The N_{i} defect in wurtzite GaN (space group P6_3mc) (charge 0, spin 1/2, about Cs symmetry, nucleus: Ga with 4 N at 1.97 to 2.07 Å, 3.41 Å from the atom with the most spin) was studied in HSE06 (remark: the isotropic part lacks core polarization), where its principal value of A(⁶⁹Ga) closest to zero equals -13.3 MHz, its gallium-69 hyperfine parameter along the principal axis of second-strongest coupling equals -13.4 MHz and its gallium-69 hyperfine parameter along the principal axis of strongest coupling equals -13.4 MHz.

The V_{Ga} defect in beta-Ga2O3 (charge +1, spin 1, on the Ga site with 4 O at a mean 1.84 Å, about C1 symmetry, nucleus: Ga with 6 O at 1.91 to 2.08 Å, 1.99 Å from the atom with the most spin) was studied in HSE06 (remark: a lower, rearranged state exists; the state is in doubt; the isotropic part lacks core polarization), where its principal value of A(⁶⁹Ga) closest to zero equals -38.8 MHz, its gallium-69 hyperfine parameter along the principal axis of second-strongest coupling equals -39.0 MHz and its gallium-69 hyperfine parameter along the principal axis of strongest coupling equals -40.1 MHz.

Within HSE06, the Sb_{Ga} defect in InGaZnO4 (space group P2/m) (Ga and Zn ordered in rows, charge +1, spin 1/2, about Cs symmetry, nucleus: Ga with 5 O at 1.85 to 2.24 Å, 3.43 Å from the atom with the most spin, mean of 2 alike) (remark: this charge is never the stable one; the isotropic part lacks core polarization) is found to have a principal value of A(⁶⁹Ga) closest to zero of 131 MHz, a gallium-69 hyperfine parameter along the principal axis of second-strongest coupling of 131 MHz and a gallium-69 hyperfine parameter along the principal axis of strongest coupling of 149 MHz.

A vacancy of Ga in zinc-blende GaP (space group F-43m) (charge -1, spin 1, about C3v symmetry, nucleus: Ga with 4 P at 2.36 to 2.37 Å, 4.61 Å from the atom with the most spin, mean of 3 alike) was studied in HSE06 (remark: the isotropic part lacks core polarization), where its principal value of A(⁶⁹Ga) closest to zero equals -4.84 MHz, its gallium-69 hyperfine parameter along the principal axis of second-strongest coupling equals -5.00 MHz and its gallium-69 hyperfine parameter along the principal axis of strongest coupling equals -5.31 MHz.

A nearest-neighbor V_{Ga}–H_{i} pair in ZB GaAs (charge 0, spin 1, about Cs symmetry, nucleus: Ga with 4 As at 2.44 to 2.47 Å, 2.44 Å from the atom with the most spin, mean of 2 alike) was studied in HSE06 (remark: the ground state is unsure; the isotropic part lacks core polarization), where its principal value of A(⁶⁹Ga) closest to zero equals -24.3 MHz, its gallium-69 hyperfine parameter along the principal axis of second-strongest coupling equals -28.7 MHz and its gallium-69 hyperfine parameter along the principal axis of strongest coupling equals -30.3 MHz.